Sn6Te5 [C2/m]; MS0; DOS near E_F (about ±0.4 eV): 0.408 states/eV per atom
CuO [P42/mmc], Pd substituting for Cu, 12.5% Pd; BEEF-vdW; DOS near E_F (about ±0.4 eV): 0.559 states/eV per atom
Ag3Pt [Pm-3m], Ni incorporated on the Pt sublattice (Ni_Pt), substituted fraction x = 1/8; r²SCAN; DOS near E_F (about ±0.4 eV): 0.398 states/eV per atom
tetrataenite (FeNi), Ge incorporated on the Fe sublattice (Ge_Fe), substituted fraction x = 1/16; BEEF-vdW; DOS near E_F (about ±0.4 eV): 0.744 states/eV per atom; electron spin polarization in an energy window around E_F: -49.52 %; M_tot per cell: 48.95 μB; maximum local spin moment: 2.664 μB